DFT results

r2SCAN run on cubic FeCo (space group Fd3̄m) (remark: doubtful) finished: density of states N(E) averaged over approximately EF ± 0.4 eV = 0.750 states/eV per atom
PBE run on monoclinic Ti₂NbHf₃C₆ (space group C2/m), +1% (001) biaxial strain finished: density of states N(E) averaged over approximately EF ± 0.4 eV = 0.207 states/eV per atom, E_strain = 3.807 meV atom⁻¹, average in-plane stress (tensile positive) = 5.306 GPa
r2SCAN run on Ca2Si3C (space group R32) finished: density of states N(E) averaged over approximately EF ± 0.4 eV = 0.246 states/eV per atom
PBE run on trigonal Sn₄InAu₃ (space group P3̄m1) finished: density of states N(E) averaged over approximately EF ± 0.4 eV = 0.409 states/eV per atom
TPSS run on orthorhombic SbB₅P₆ (space group Amm2) finished: density of states N(E) averaged over approximately EF ± 0.4 eV = 0.276 states/eV per atom
PBE run on trigonal NbZrHfN₃ (space group P3m1) finished: density of states N(E) averaged over approximately EF ± 0.4 eV = 0.381 states/eV per atom
GFN1-xTB (tight binding) run on trigonal TaMoW₂Se₈ (space group P3m1), at a pressure of 4 GPa finished: density of states N(E) averaged over approximately EF ± 0.4 eV = 0.286 states/eV per atom
PBE run on orthorhombic Fe₂OF₃ (space group Cmcm) (remark: not the ground state; doubtful) finished: density of states N(E) averaged over approximately EF ± 0.4 eV = 0.685 states/eV per atom, spin polarization around the Fermi energy = -82.33 %
optB88-vdW run on hexagonal Al₃Ta₃C₅ (space group P6₃/mmc) finished: density of states N(E) averaged over approximately EF ± 0.4 eV = 0.258 states/eV per atom
LDA run on trigonal Al₆N₅Sb (space group P3m1) (remark: doubtful) finished: density of states N(E) averaged over approximately EF ± 0.4 eV = 0.105 states/eV per atom
PBEsol run on hexagonal In (indium) (space group P6/mmm) finished: density of states N(E) averaged over approximately EF ± 0.4 eV = 0.544 states/eV per atom
PW91 run on orthorhombic NbZrTi₂Ge₂Si₆ (space group C222), -0.8% (010) biaxial strain finished: density of states N(E) averaged over approximately EF ± 0.4 eV = 0.297 states/eV per atom
PBE run on hexagonal FeMnGe₂ (space group P6/mmm), (0001) in-plane biaxial strain of +1%, no out-of-plane cell relaxation finished: density of states N(E) averaged over approximately EF ± 0.4 eV = 0.836 states/eV per atom, spin polarization around the Fermi energy = -18.65 %, maximum spin magnetic moment on a single atom = 1.731 μ_B
PBEsol run on hexagonal Ni₂Co₅SiGe₃ (space group P6̄m2) finished: density of states N(E) averaged over approximately EF ± 0.4 eV = 0.882 states/eV per atom, spin polarization around the Fermi energy = -25.43 %, maximum spin magnetic moment on a single atom = 0.863 μ_B
PBE+D3(BJ) run on orthorhombic MoTiTe₄ (space group Pmn2₁) finished: density of states N(E) averaged over approximately EF ± 0.4 eV = 0.565 states/eV per atom
GFN1-xTB (tight binding) run on tetragonal Ti₈Li₃O₁₆ (space group P4̄m2), +1.5% uniaxial strain parallel to [001] finished: density of states N(E) averaged over approximately EF ± 0.4 eV = 0.440 states/eV per atom, E_strain = 0.564 meV atom⁻¹, applied uniaxial stress (σ > 0 for tension) = 1.426 GPa
LDA run on trigonal Al₃In₃N₅P (space group P3m1), using the Ga₃Al₃N₅P cell parameters finished: density of states N(E) averaged over approximately EF ± 0.4 eV = 0.028 states/eV per atom
PBE run on monoclinic Ti₆CN₅ (space group C2/m), (001) in-plane biaxial strain of +3%, no out-of-plane cell relaxation finished: density of states N(E) averaged over approximately EF ± 0.4 eV = 0.427 states/eV per atom, E_strain = 33.18 meV atom⁻¹, average in-plane stress (tensile positive) = 17.11 GPa
TPSS run on hexagonal MoVNb₂Ta₂N₆ (space group P6̄) finished: density of states N(E) averaged over approximately EF ± 0.4 eV = 0.344 states/eV per atom
PBEsol run on ZrWMo4N6 (space group P3m1), +3% uniaxial strain along [1-100] finished: density of states N(E) averaged over approximately EF ± 0.4 eV = 0.426 states/eV per atom, E_strain = 12.65 meV atom⁻¹, applied uniaxial stress (σ > 0 for tension) = 13.41 GPa
PBE run on Ge3ZrPtS7 (space group I4mm) (remark: doubtful: the average over energy may be far from the value at the Fermi level itself, and can even change the other way) finished: density of states N(E) averaged over approximately EF ± 0.4 eV = 0.260 states/eV per atom
PBE+D3(BJ) run on In2PI (space group P3m1), at 4.5 GPa finished: density of states N(E) averaged over approximately EF ± 0.4 eV = 0.233 states/eV per atom
optB88-vdW run on monoclinic TiHf₂N₃ (space group C2/m), +3.6% uniaxial strain parallel to [001] finished: density of states N(E) averaged over approximately EF ± 0.4 eV = 0.373 states/eV per atom
PBEsol run on MoSiC2 (space group Ima2) finished: density of states N(E) averaged over approximately EF ± 0.4 eV = 0.489 states/eV per atom